We ran LDA (VWN) on fcc Ni ((110)-plane biaxial strain: +1%) and found that its total magnetic moment per atom is 0.6 μB/atom. In the lab, unstrained Ni (fcc, Fm-3m) shows a saturation moment per atom of 0.6 μB.
We ran r2SCAN on hafnium molybdenum tin sulfide (HfMoSn2S8) (C2/m) ((001)-plane biaxial strain: +0.8%) and found that its lattice parameter along the a axis is 12.71 Å, its cell length b is 7.474 Å, its lattice parameter c is 7.079 Å, its calculated density is 4.558 g/cm3, its mean distance to the closest neighbouring atom is 2.488 Å and its smallest first-neighbour distance of hafnium is 2.544 Å.
When Fe2PtAgNi4 (P4/mmm) is calculated with mBEEF, the calculated Eg is 0.0 eV.
We ran PBEsol on Cr2Co3Ir3 (Fmmm) (+1.5% uniaxial strain along [100]) (remark: doubtful) and found that its density of states within about 0.2 eV of the Fermi energy is 1.005 states/eV per atom, its spin polarization P close to the Fermi level is 23.96 %, its highest spin moment of any atom is 1.538 Bohr magnetons, its strain energy is 3.004 meV per atom and its σ (uniaxial, tension positive) is 4.972 GPa.
We ran WC on the Mg-Zn-Ga compound MgZnGa (I4mm) and found that its volume is 18 Å³/atom.
When ordered Sr0.5Ca0.5MgZnGe2 (C222) (-1% axial strain in the [001] direction) is calculated with r2SCAN, the volume is 21 Å³/atom.
We ran PBEsol on magnesium copper titanium telluride (MgCu2TiTe4) (I-42m) (remark: doubtful) and found that its conduction-band effective mass is 0.57 m_e.
When the Mn-Fe-Ni compound MnFe8Ni3 (Pmmm) (with the lattice vectors of MnFe8Pd3) is calculated with r2SCAN, the density of states within about 0.4 eV of the Fermi energy is 0.730 states/eV per atom, the spin polarization P close to the Fermi level is -59.33 % and the highest spin moment of any atom is 3.836 Bohr magnetons.
When a sheet of Sb4S3Se3 (+4% biaxial strain in its plane) is calculated with r2SCAN, the mean distance to the closest neighbouring atom is 2.548 Å, the distance between the outermost atomic planes is 6.703 Å, the smallest first-neighbour distance of selenium is 2.639 Å and the longest center-to-vertex distance in the Se coordination polyhedron is 2.917 Å.
We ran r2SCAN on Cd6S5Te (R3) (+1% axial strain in the [1-100] direction) and found that its conduction-band effective mass is 0.14 m_e.
We ran GFN1-xTB (tight binding) on bronze-phase TiO2 (applied [001]–[010] shear of +4.5%) and found that its strain energy is 4.711 meV per atom and its shearing stress (τ) is 3.178 GPa.
We ran PBEsol on Sr2Bi2O2Se3 (C2/m) ((001)-plane biaxial strain: -1.5%) and found that its calculated direct gap Eg,dir is 1.211 eV.
When the Ti-Ag compound Ti2Ag (Fmmm) is calculated with EAM (force field), the volume is 18 Å³/atom.
We ran LDA on Sn3Ge2Pb7 (P3m1) and found that its density of states within about 0.4 eV of the Fermi energy is 0.261 states/eV per atom.
We ran HSE06 on NaLiBeGeSe4 (I-4) (-0.5% axial strain in the [001] direction) and found that its calculated direct gap Eg,dir is 3.453 eV, its mh* (harmonic average over directions) is 0.615 m_e, its strain energy is 0.035 meV per atom and its σ (uniaxial, tension positive) is -0.081 GPa.
When the Ru-Ti-Al compound RuTi3Al4 (P4/mmm) is calculated with HSE06, the elastic tensor component C33 is 167.3 GPa, the elastic tensor component C44 is 124.4 GPa, the polycrystalline Poisson's ratio ν (Hill average) is 0.274, the vL (polycrystal) is 7.101 km/s, the speed of sound (shear waves, polycrystal) is 3.960 km/s and the Debye temperature ΘD from the average sound velocity is 528.6 K.
We ran r2SCAN+SOC on α-W and found that its density of states within about 0.2 eV of the Fermi energy is 0.355 states/eV per atom, its ⟨vF⟩ is 8.177 10⁵ m/s and its energy difference ΔE with respect to the Pm-3n phase is -104.5 meV per atom.
When niobium vanadium bromide (NbVBr6) (Fm-3m) (at 1 GPa) is calculated with PBEsol, the volume is 32 Å³/atom.
We ran r2SCANh on C10H6S2 (P-1) (at 1 GPa) and found that its calculated direct gap Eg,dir is 3.211 eV.
We ran LDA (VWN) on Cu6SiGe (Pmm2) (-2% uniaxial strain along [100]) and found that its density of states within about 0.2 eV of the Fermi energy is 0.274 states/eV per atom.
We ran r2SCAN on Zn6S3Se2Te (R3m) and found that its ΔHf is -0.8 eV per atom.
We ran MS0 on DyCuNiGe2 (I-4m2) and found that its density of states within about 0.2 eV of the Fermi energy is 0.755 states/eV per atom, its spin polarization P close to the Fermi level is -48.12 % and its highest spin moment of any atom is 4.595 Bohr magnetons.
We ran mBEEF on Hg2Ge2PAs3 (C2) (C2 order with 42% unlike pairs) (remark: doubtful: it includes the strain energy of another functional's geometry) and found that its E − E(C2 order, 50% unlike pairs) is 3.448 meV per atom.
When zinc indium aluminum oxide (Zn4InAlO7) (P6_3/mmc) (-2.4% axial strain in the [1-100] direction) is calculated with r2SCAN, the conduction-band effective mass is 0.27 m_e.